Computed values

When ordered Hf0.75Zr0.25N (space group Pm-3m, no. 221) is calculated with PBE, the V/N is 11.8 Å^3/atom.